Within LDA, AgCu$_2$Sn [P$\bar{6}$m2] (-0.8% (0001) biaxial strain) is found to have an electronic DOS in a window of about ±0.2 eV centered on the Fermi energy of 0.422 states/eV per atom, a Fermi velocity averaged over the Fermi surface of 9.346 10⁵ m/s, an E$_{strain}$ of 1.102 meV atom⁻¹ and an average in-plane normal stress (+ tensile, − compressive) of -1.340 GPa.
Within PW91, Ga$_4$NPAs$_2$ [Amm2] (Imm2 ordering, 50% unlike pairs) is found to have a calculated electronic band gap of 0.00 eV.
Experiment gives unstrained FeCo (phase not stated) a band gap of 0 eV (metallic, no gap). Within LDA (VWN), FeCo [R$\bar{3}$m] (constrained to the IrCo lattice) is found to have a calculated electronic band gap of 0.00 eV.
Ba$_2$ScBiO$_6$ [P4/mmm] was studied in WC (remark: doubtful: it includes the strain energy of another functional's geometry), where its formation energy equals -2.44 eV atom⁻¹.